m-HfO2, Te(O) center, charge -1, spin 1/2, on the O site with 3 Hf at a mean 2.08 Å, about C1 symmetry, nucleus: Hf with 7 O at 2.04 to 2.28 Å, 3.03 Å from the atom with the most spin
functional: PBEsol on HSE06 geometries
Voronoi spin population of the atom: 0.155 electrons